Calculated properties

We ran r2SCAN on the iron copper silicide FeCuSi$_4$ (R$\bar{3}$m) and found that its heat of formation is 0.0 eV atom⁻¹.
We ran PBE on Fe$_2$TeO$_6$ (iron tellurate) (P4$_2$/mnm) (spins ferromagnetic) (remark: doubtful: it includes the strain energy of another functional's geometry) and found that its heat of formation is -1.1 eV atom⁻¹.
We ran r2SCAN on the sodium lanthanum zirconium oxide NaLaZr$_2$O$_6$ (Fm$\bar{3}$m) (remark: doubtful: it includes the strain energy of another functional's geometry) and found that its heat of formation is -3.4 eV atom⁻¹.
When Pb$_2$SSe (R$\bar{3}$m) is calculated with PBE (remark: doubtful: it includes the strain energy of another functional's geometry), the heat of formation is -0.6 eV atom⁻¹.
When the lead zirconium sulfide PbZrS$_3$ (R3m) is calculated with PET-OMAD-S (machine-learned potential) (remark: doubtful: it includes the strain energy of another functional's geometry), the heat of formation is -1.1 eV atom⁻¹.
We ran PBEsol on the manganese aluminum boride Mn$_2$AlB (Pmn2$_1$) and found that its heat of formation is -0.1 eV atom⁻¹.
We ran LDA on AgLi2N (P4/mmm) (remark: doubtful: it includes the strain energy of another functional's geometry) and found that its heat of formation is -0.2 eV atom⁻¹.
We ran PBE on the cadmium indium nitride Cd$_2$InN (Cmcm) and found that its heat of formation is 0.4 eV atom⁻¹.
When NbMnPb (P-62m) is calculated with LAK (remark: doubtful: it includes the strain energy of another functional's geometry), the heat of formation is 0.5 eV atom⁻¹.
We ran LAK on the cadmium aluminum gallium telluride CdAlGaTe$_4$ (I$\bar{4}$) (remark: doubtful: it includes the strain energy of another functional's geometry) and found that its heat of formation is -0.5 eV atom⁻¹.
When the ruthenium zirconium nitride RuZr$_2$N$_3$ (P$\bar{3}$m1) is calculated with LAK (remark: doubtful: it includes the strain energy of another functional's geometry), the heat of formation is -1.2 eV atom⁻¹.
We ran PBE on the barium sodium ruthenium oxide Ba$_2$NaRuO$_6$ (Fm$\bar{3}$m) (remark: doubtful) and found that its heat of formation is -1.9 eV atom⁻¹.
We ran PBE on the titanium tin sulfide TiSnS$_4$ (Imma) and found that its heat of formation is -0.8 eV atom⁻¹.
When the lanthanum ruthenium iron silicide La$_2$RuFeSi$_2$ (P$\bar{4}$m2) is calculated with PET-OMat-S (machine-learned potential), the heat of formation is -0.7 eV atom⁻¹.
We ran PBE on CrNbTe$_2$O$_{10}$ (P4) (remark: doubtful: it includes the strain energy of another functional's geometry) and found that its heat of formation is -1.4 eV atom⁻¹.
We ran PET-OMat-S (machine-learned potential) on the tantalum vanadium nitride TaVN$_2$ (Pmm2) and found that its heat of formation is -1.2 eV atom⁻¹.